LAK on r²SCAN+rVV10 geometries predicts that phosphorus-doped 2H-WS2 (P63/mmc) at a doping concentration of 2.3×10²¹ cm⁻³ (6.25% of S sites) (bulk layered material, ordered neutral dopants, lattice constants fixed at pristine r2SCAN+rVV10 values, SOC neglected) (remark: not checked against measurements) has a theoretical undoped host band gap of 1.193 eV.